Calculated properties

gaseous C4F10 (name: decafluorobutane) was studied in ωB97M-V//ωB97X-D3(BJ), where its contribution of C 2p atomic orbitals to the molecular orbital holding the excess electron in the highly stretched anion equals 50 %, its contribution of F 2p atomic orbitals to the molecular orbital holding the excess electron in the highly stretched anion equals 39 %, its share of the extra electron's orbital in the much stretched anion that lies outside the free atoms' occupied shells equals 5 % and its root-mean-square radius of the extra electron's orbital in the much stretched anion equals 1.6 Å.
gaseous C2F5CN (name: pentafluoropropionitrile) was studied in ωB97M-V//ωB97X-D3(BJ), where its contribution of C 2p atomic orbitals to the molecular orbital holding the excess electron in the highly stretched anion equals 42 %, its contribution of F 2p atomic orbitals to the molecular orbital holding the excess electron in the highly stretched anion equals 31 %, its contribution of N 2p atomic orbitals to the molecular orbital holding the excess electron in the highly stretched anion equals 18 %, its share of the extra electron's orbital in the much stretched anion that lies outside the free atoms' occupied shells equals 5 % and its root-mean-square radius of the extra electron's orbital in the much stretched anion equals 1.7 Å.
Within ωB97M-V//ωB97X-D3(BJ), gaseous CF3CHFCF3 (name: 1,1,1,2,3,3,3-heptafluoropropane) is found to have a contribution of C 2p atomic orbitals to the molecular orbital holding the excess electron in the highly stretched anion of 57 %, a contribution of F 2p atomic orbitals to the molecular orbital holding the excess electron in the highly stretched anion of 36 % and a root-mean-square radius of the extra electron's orbital in the much stretched anion of 1.6 Å.